DFT results

1. In3Ga2AlN6 (P3m1): DFT-PBE calculated band gap E_g 0.36 eV
2. MoO6Te (P4/mmm, tetragonal): MACE-MPA-0 (machine-learned potential) (remark: without LO-TO splitting) highest-frequency Γ mode without LO–TO splitting 754 1/cm